We ran r2SCAN on HSE06 geometries on Fe on Hf's site in HfZrO4 (space group Pc) (polar orthorhombic phase, Hf and Zr in alternate (001) planes, charge -1, spin 5/2, about C1 symmetry, nucleus: Fe with 6 O at 1.97 to 2.23 Å, part of the defect and with the most spin) and found that its site spin magnetisation (Voronoi-cell integration) is 4.196 electrons.

When an In atom (bonded to 5 O; 3.64 Å from the defect) at interstitial H (charge -1; as H on metal; nearest metals Zn at 1.6 Å, Ga at 1.8 Å, In at 3.0 Å, Zn at 3.5 Å and In at 3.5 Å) in a-In–Ga–Zn–O with cation ratio In:Ga:Zn = 2:1:2 is calculated with DFT-r2SCAN (remark: not checked against measurements; a learned potential made the glass; usually not the lowest form at this charge; includes a lasting rearrangement of the glass; without the cell's charged background, about 0.2 eV higher per unit of positive charge; with the core hole its sign may differ), the In 1s XPS binding energy shift (initial-state approximation) referenced to the mean of all In sites in the defect-free film is 0.04 eV and the initial-state chemical shift of the In 1s XPS binding energy from the same atom's defect-free value is 0.06 eV.

We ran r2SCAN+rVV10 on an S atom (in a molecule with no bond to the surface; bonded to H and C; accepting 2 H bonds from O) of intact adsorbed HexSH on amorphous SiO2 with 4.1 OH groups/nm² (coverage = 0.69/nm2) (remark: one small patch, and a learned potential made the glass; the surface is metastable, as it has a lower form) and found that its r(S-H) is 1.34 angstrom, its r(S-C) is 1.83 angstrom, its smallest hydrogen–acceptor separation in hydrogen bonds donated to this atom by oxygen is 2.22 angstrom and its height above the topmost non-hydrogen atom of the adsorbate-free surface is -0.3 angstrom.

We ran HSE06-D3(BJ)//r2SCAN+rVV10 on the reaction butanal → C4H7O* + H* (as an enolate) on amorphous MoO3 with an OH density of 4.1 nm⁻², as a model of native Mo oxide (1.46 nm² supercell) (remark: not checked against measurements; one patch of a glass that a learned potential made) and found that its reaction energy with the products still adsorbed, referenced to the separated reactants is -0.56 eV.

When hydrogen interstitial defect in a-Ga-Zn-O, Ga/Zn = 1/2 (N = 156 atoms, sample 7) is calculated with HSE06 (relaxed in HSE06) + transition-state theory with r2SCAN prefactors (remark: a learned potential made the glass; the activation energy is too high, to judge by measurements), the Ea of defect diffusion in charge state +1, 100–400 °C is 1.45 eV and the log10 of the diffusion pre-exponential factor D0 in cm²/s, charge state +1, 100 to 400 °C is -1.1.

We ran DD-PBE0 on HSE06 geometries on an interstitial hydrogen atom paired with the oxygen self-interstitial in bixbyite diindium trioxide (space group Ia-3) (charge 0, spin 1/2, about C1 symmetry, nucleus: In with 6 O at 2.13 to 2.21 Å, 2.13 Å from the atom with the most spin) (remark: this charge is never the stable one; the isotropic part lacks core polarization) and found that its isotropic part of the ¹¹⁵In hyperfine interaction is -129 MHz and its anisotropic ¹¹⁵In hyperfine interaction constant b (A∥ = a + 2b) is 1.45 MHz.

We ran harmonic transition-state theory on RPBE//rev-vdW-DF2 on the dissociation of adsorbed NH into adsorbed H and adsorbed N on the Si-terminated (111) surface of C54 TiSi2 and found that its decadic logarithm of the forward rate coefficient in s⁻¹ at 200 °C is 1.6, its decadic logarithm of the forward rate coefficient in s⁻¹ at 300 °C is 3.6, its decadic logarithm of the forward rate coefficient in s⁻¹ at 400 °C is 5.1 and its lg(k_rev/s⁻¹) at 300 °C, site-normalised, unit coverages is 2.2.

When the gas-phase dissociative ionization e⁻ + Si(OH)(OEt) → Si(OEt)⁺ + OH + 2 e⁻ is calculated with r2SCAN-D4//ωB97X-D3(BJ) (remark: not checked against measurements), the 0 K thermochemical limit for the reaction is 11.40 eV.